r²SCAN+rVV10 predicts that Ta2Sn2S7Se (P3m1) has an incompressibility of 41 GPa.